Simulation summary

When a substitutional Na impurity at the K site in Mg2KRbH6 (P4/mmm, tetragonal) (site fraction 1/4) is calculated with r²SCAN+SOC, the substitution energy E_sub is 0.5 eV. When a substitutional Sb impurity at the Si site (9-fold site) in MoNbSi (P31m, trigonal) (site fraction 1/9) is calculated with HSE, the D(E) averaged from about 0.4 eV below to about 0.4 eV above EF is 0.267 states/eV per atom. We ran optB88-vdW on the (110) surface of Ba3LaAg4 (P4/mmm) (8.3 Å film) and found that its workfunction is 1.7 eV. We ran GGA-PBEsol on ZnHgSSe (P2221, orthorhombic) and found that its calculated HOMO-LUMO gap is 0.147 eV. When a substitutional P impurity at the S site (site 7 of 7) in Pt2Sn2S7Se (Pm, monoclinic) (site fraction 1/14) is calculated with r²SCAN+D3(BJ), the lattice parameter a is 6.284 Å, the cell parameter along the b axis is 3.637 Å, the lattice constant c is 11.03 Å, the avg. dopant–NN distance (3 neighbors) is 2.512 Å and the ΔV_atom/V_atom is -1.200 %. When the (11-20) surface of Mo3RuCo2Si3 (P3m1) (5.9 Å film) is calculated with r²SCAN, the D(E) averaged from about 0.2 eV below to about 0.2 eV above EF is 0.659 states/eV per atom. We ran SG4 on a (110)-oriented slab of NiPt2Y3 (~12 Å thick ({110} of the parent cubic lattice), outermost Pt replaced by Co) and found that its workfunction is 3.2 eV. We ran BEEF-vdW on a substitutional Se impurity at the B site in In2Hf4BN (P-3m1, trigonal) (site fraction 1/4) and found that its D(E) averaged from about 0.4 eV below to about 0.4 eV above EF is 0.378 states/eV per atom.